Q: What does GGA-PBEsol give for bismuth incorporated on the vanadium sublattice (9-fold site) in orthorhombic O₇SrV₃ (Pmmn) (substitution level 1/12)?
A: The calculated maximum gap around the Fermi energy is 0.507 eV and the calculated highest occupied to lowest unoccupied eigenvalue gap is 0.000 eV.

Q: What does r²SCAN give for gold incorporated on the silver sublattice in monoclinic Ag₂SiTe₃ (Cm) (substitution level 1/12)?
A: The substitution energy is 0.31 eV.

Task: estimate the GGA-PBEsol result for a (001) film of WPd4 (about 8 Å thick).
Answer: work function 5.00 eV

Q: What does GGA-PBEsol give for rhenium incorporated on the iridium sublattice in trigonal Ge₄Ir (P3₁21) (substitution level 1/6)?
A: The substitution energy is 1.66 eV.

Q: What does LDA give for the (100) surface of Ba2YO3F (P4/nmm) (10.8 Å film)?
A: The calculated direct gap Eg,dir is 2.438 eV.

Task: estimate the HSE06 result for iodine incorporated on the tellurium sublattice (site 2 of 2) in monoclinic Nb₂Te (C2/m) (substitution level 1/12).
Answer: electronic DOS in a window of about ±0.4 eV centered on the Fermi energy 0.452 states/eV per atom

Task: estimate the HSE06 result for the (110) surface of Sc2RuIr (Fm-3m) (4.5 Å film) (remark: doubtful).
Answer: work function 4.17 eV

Task: estimate the r²SCAN result for a (010) film of C₅Hf₃NbV (around 9 Å in thickness, indices relative to the ordered structure's axes, outermost Nb exchanged for Ti).
Answer: calculated band gap Eg 0.00 eV

Task: estimate the GGA-PBEsol result for trigonal AlGe₂Nd (P3̄m1).
Answer: E_f -0.56 eV atom⁻¹

Task: estimate the HSE06 result for RhAsTe (P213).
Answer: longitudinal acoustic velocity (polycrystalline average) 5.441 km/s, vt (polycrystal) 3.224 km/s and θD from the mean sound velocity 395.1 K

Task: estimate the GW (G0W0@r2SCAN) result for monoclinic ordered Sn₂HgSe₁.₅Te₁.₅ (Pm).
Answer: lowest photon energy hν with α ≥ 10 μm⁻¹ 1.335 eV, reflectivity at 589 nm 50.90 %, refractive index at a wavelength of 589 nm 4.026, absorption index k at 589 nm 2.746, refractive index at a wavelength of 193 nm 1.339 and absorption index k at 193 nm 1.675

Task: estimate the LDA result for a neutral zinc monovacancy (13-fold site) in rhombohedral Au₂CuZn₄ (R3̄m) (periodic cell with 28 atoms).
Answer: electronic DOS in a window of about ±0.4 eV centered on the Fermi energy 0.266 states/eV per atom